crystal; space group; method; E − E(R3c) [meV per atom]
lithium tantalate; P4/mbm; DFT-PBE; 90.84